Simulation summary

compound	case	theory	remark	change in ionisation energy from the bare film (from the bulk band edge, mean of both faces) [eV]
unsupported (100) nanosheet comprising 6 cationic layers of antipolar Pbca-Hf₀.₅Zr₀.₅O₂	10.0 x 5.2 x 5.1 Å reference cell for hkl, interleaved Hf and Zr planes, top and bottom surfaces each with 4 H₂O adsorbed per 27 Å² cell	r2SCAN+rVV10	not checked against measurements; the bare film is only metastable; some molecules are loosely bound and turn easily; sensitive to the arrangement of H	0.10
freestanding (011)-oriented ZrO₂ thin film 8 cation layers thick, cut from the ferroelectric orthorhombic Pca2_1 phase	polar c axis, F⁻ adsorption on the positive face and H⁺ adsorption on the negative face, 1 of each per 38 Å² surface cell	one-shot HSE06 on r2SCAN+rVV10 orbitals and geometries	not checked against measurements; the bare film is only metastable; sensitive to the arrangement of H	1.11
unsupported (100) nanosheet comprising 6 cationic layers of antipolar Pbca-HfO₂	HF adsorbed on both surfaces at 1 per 26 Å² each, indexed to lattice parameters 10.0, 5.2 and 5.0 Å	HSE06 on r2SCAN+rVV10 geometries	not checked against measurements; the bare film is only metastable; sensitive to the arrangement of H	0.49
free-standing brookite TiO₂(010) slab with 6 cation layers	HF adsorbed on both surfaces at 2 per 47 Å² each, indexed to lattice parameters 9.2, 5.4 and 5.1 Å	one-shot HSE06 on r2SCAN+rVV10 orbitals and geometries	not checked against measurements; sensitive to the arrangement of H	0.64